* wurtzite AlN co-doped with Ca (16.7% of cation sites) and Hf (16.7% of cation sites), (0001) film, biaxial strain ε = +1%, one quasi-random cation arrangement in an Al₃₂Ca₈Hf₈N₄₈ cell: r²SCAN+rVV10 effective number of nearest neighbors of N 3.5, mean bond length around N 1.953 Å
* isolated system of one neutral fluorine atom and one neutral copper atom, interaction energy as a fraction of the bare internuclear repulsion, lowest state identified: scalar-relativistic r²SCAN (remark: not checked against measurements) screening function at an interatomic distance of 0.15 Å 0.355, screening function at an interatomic distance of 0.2 Å 0.268, screening function at an interatomic distance of 0.25 Å 0.210, screening function at an interatomic distance of 0.3 Å 0.170, screening function at an interatomic distance of 0.35 Å 0.135, screening function at an interatomic distance of 0.4 Å 0.105